We ran r2SCAN+U on Au1 Mn1 O3 (space group P21/m) (T = 600 K) and found that its ω at 50% κph accumulation is 64 1/cm and its ω at 90% κph accumulation is 227 1/cm.
We ran r2SCAN+rVV10 on Ba1 Sr1 Te2 (space group R-3m) (T = 600 K) and found that its ω at 50% κph accumulation is 51 1/cm and its ω at 90% κph accumulation is 88 1/cm.
When Cu1 O14 S2 Te2 Y2 (space group P-1) (T = 300 K) is calculated with DFT-r2SCAN, the ω at 50% κph accumulation is 51 1/cm and the ω at 90% κph accumulation is 215 1/cm.
We ran DFT-r2SCAN on Sr2CrPaS6 (space group P21/c) (at 600 K) and found that its ω at 50% κph accumulation is 39 1/cm and its ω at 90% κph accumulation is 106 1/cm.
When Ge1 O8 P2 Pb1 (space group C2/c) (T = 600 K) is calculated with DFT-r2SCAN, the ω at 50% κph accumulation is 151 1/cm and the ω at 90% κph accumulation is 592 1/cm.
When Mg2 O1 Se1 (space group Pmmn) (T = 300 K) is calculated with DFT-r2SCAN, the ω at 50% κph accumulation is 90 1/cm and the ω at 90% κph accumulation is 351 1/cm.
We ran DFT-r2SCAN on Ca2NbN3 (space group Cmc21) (at 600 K) and found that its ω at 50% κph accumulation is 78 1/cm and its ω at 90% κph accumulation is 207 1/cm.
We ran r2SCAN+rVV10 on As1 P1 (space group R-3m) (T = 600 K) and found that its ω at 50% κph accumulation is 88 1/cm and its ω at 90% κph accumulation is 140 1/cm.
When S1 Se1 Zn2 (space group P3m1) (T = 600 K) is calculated with DFT-r2SCAN, the ω at 50% κph accumulation is 42 1/cm and the ω at 90% κph accumulation is 92 1/cm.
When Sr5CaS6 (space group C2/m) (at 300 K) is calculated with r2SCAN+rVV10, the ω at 50% κph accumulation is 54 1/cm and the ω at 90% κph accumulation is 124 1/cm.
We ran r2SCAN+rVV10 on Cd2Sn2SbAs3 (space group C2) (at 600 K) and found that its ω at 50% κph accumulation is 25 1/cm and its ω at 90% κph accumulation is 84 1/cm.
When Ag1 Cr1 F4 O1 (space group P-1) (T = 300 K) is calculated with r2SCAN+U, the ω at 50% κph accumulation is 62 1/cm and the ω at 90% κph accumulation is 288 1/cm.
When tetragonal pentamolybdenum trisilicide (space group I4/mcm) (T = 300 K) is calculated with DFT-r2SCAN, the ω at 50% κph accumulation is 85 1/cm and the ω at 90% κph accumulation is 192 1/cm.
We ran r2SCAN+rVV10 on Mo2 Se3 Te1 (space group P3m1) (T = 300 K) and found that its ω at 50% κph accumulation is 57 1/cm and its ω at 90% κph accumulation is 118 1/cm.
When Fe1 S1 Te1 (space group Pmn21) (T = 600 K) is calculated with DFT-r2SCAN, the ω at 50% κph accumulation is 80 1/cm and the ω at 90% κph accumulation is 162 1/cm.
We ran DFT-r2SCAN on Al3 K4 O12 Si3 (space group P-43n) (T = 300 K) and found that its ω at 50% κph accumulation is 59 1/cm and its ω at 90% κph accumulation is 411 1/cm.